- PdH (space group Fm-3m): rev-vdW-DF2 (remark: not checked against measurements; counts from a falsely ferromagnetic state of an element; has imaginary modes) harmonic enthalpy of formation at 298 K (from solid Pd and H2 gas at 1 bar) -0.093 eV/atom
- C2 adsorbed on Sc/Si-terminated ScSi(010) (axes c < a < b): r2SCAN+rVV10//rev-vdW-DF2 (remark: the same calculation in rev-vdW-DF2 missed its lab check) formation energy (against CH4(g) and H2(g)) 3.50 eV